Calculated properties

| Compound | Symmetry | System | Theory | Remark | ⁶⁹Ga isotropic hyperfine coupling [MHz] | Axial hyperfine coupling constant b of ⁶⁹Ga (with A∥ = a + 2b) [MHz] |
|---|---|---|---|---|---|---|
| wurtzite GaN | P63mc | Ge on Ga's site next to a vacancy of Ga, charge 0, spin 1, about C1 symmetry, nucleus: Ga with 4 N at 1.92 to 1.95 Å, 1.93 Å from the atom with the most spin | DD-PBE0 on HSE06 geometries | the isotropic part lacks core polarization | -45.9 | 1.52 |